{"compound": "Ni6RhCo", "space_group": "P4/mmm", "method": "PBEsol", "ρ [g cm⁻³]": 9.803, "avg. NN distance rNN [Å]": 2.456, "a-axis length [Å]": 4.985, "cell parameter along the c axis [Å]": 3.503, "average distance from the Rh site to its 12 nearest neighbors [Å]": 2.508}
{"compound": "MoTlO4", "space_group": "Cmmm", "method": "r2SCAN", "electronic density of states near the Fermi level (within about 0.2 eV) [states/eV per atom]": 0.057, "electron spin polarization in an energy window around EF [%]": 90.69, "Hill shear modulus [GPa]": 59.91, "VRH Young's modulus [GPa]": 161.3, "maximum site-projected spin moment [Bohr magnetons]": 0.883, "Poisson's ratio (Hill)": 0.346}
{"compound": "LuZrFeGe2", "space_group": "C2/m", "method": "r²SCAN+rVV10", "enthalpy of formation [eV/atom]": -0.6}
{"compound": "BaMoSe4", "space_group": "I4_1/a", "method": "r2SCAN", "V/N [A^3/atom]": 32}